[DFT (r2SCAN)] Sb2Te3, nanosheet, +2% biaxial strain in its plane: minimum optical phonon frequency ω_min at the Γ point (imaginary modes negative) = 44.06 1/cm
[GW (G0W0 from PBE)] AlN: calculated lowest direct bandgap = 5.785 eV; vs measured: band gap 6.2 eV (2H, 300 K)
[HSE06@PBE] trigonal InBAlN3 (P3m1, no. 156): calculated band gap Eg = 1.41 eV
[DFT-PBE] cubic ZnO (F-43m, no. 216): heat of formation = -1.43 eV/atom; vs measured: ZnO (wurtzite, P63mc): formation enthalpy -1.81 eV/atom (300 K)
[DFT-PBEsol] Ni2GeSi (Pmc21), +2% biaxial strain in the (010) plane: longest Ge bond length in the first coordination shell = 2.447 angstrom, strain component in the direction normal to (010) = -2.251 %
[PET-OMat-S (machine-learned potential)] trigonal Ni2Co4Fe3Si3 (P-3m1, no. 164): average volume per atom = 11.1 Å3/atom
[PET-MAD-S 1.6 (machine-learned potential)] rhombohedral Nb2Ti3N5 (R-3m, no. 166), -3.6% biaxial strain in the (10-10) plane: energy difference ΔE with respect to the unstrained lattice = 33.61 meV atom⁻¹, average in-plane normal stress (+ tensile, − compressive) = -15.47 GPa
[DFT-PBEsol] rhombohedral Ga2InScO6 (R3, no. 146), +3% shear strain between [1-100] and [11-20]: energy difference ΔE with respect to the unstrained lattice = 2.433 meV atom⁻¹, τ = 2.392 GPa
[DFT-PBE] Mg2SnSiO6 (R3), +3% biaxial strain in the (0001) plane: energy difference ΔE with respect to the unstrained lattice = 22.53 meV atom⁻¹, average in-plane normal stress (+ tensile, − compressive) = 11.54 GPa
[DFT-PBE] tetragonal CoW4P (P4/mcc, no. 124), on the lattice of Nb4CoP: electronic DOS in a window of about ±0.4 eV centered on the Fermi energy = 0.614 states/eV per atom
[PW91] InNaO (P4/mmm): heat of formation = -1.03 eV/atom
[DFT-PBEsol] trigonal GeSiC2 (P3m1, no. 156): volumetric mass density = 4.662 g/cm^3, mean distance to the closest neighbouring atom = 1.909 angstrom, unit-cell parameter a = 3.155 angstrom, c-axis lattice parameter = 15.46 angstrom, ⟨d⟩ from the Ge site to its 4 NNs = 1.955 angstrom
[DFT-PBE] MoAl5 (P6322): electronic DOS in a window of about ±0.4 eV centered on the Fermi energy = 0.189 states/eV per atom
[PET-MAD-S 1.6 (machine-learned potential)] rhombohedral Nb5ZrN6 (R32, no. 155), +1.5% biaxial strain in the (10-10) plane: energy difference ΔE with respect to the unstrained lattice = 8.036 meV atom⁻¹, average in-plane normal stress (+ tensile, − compressive) = 7.903 GPa
[MACE-MPA-0 (machine-learned potential)] rhombohedral GaFe3O6 (R3, no. 146), +0.5% biaxial strain in the (0001) plane: energy difference ΔE with respect to the unstrained lattice = 0.480 meV atom⁻¹, average in-plane normal stress (+ tensile, − compressive) = 1.476 GPa
[PET-OMat-S (machine-learned potential)] chalcopyrite InLiS2: G_VRH = 17.48 GPa, Young's modulus (Voigt–Reuss–Hill average) = 45.29 GPa, elastic constant C11 = 49.54 GPa, elastic constant C12 = 27.26 GPa, elastic constant C13 = 31.30 GPa, elastic constant C33 = 54.16 GPa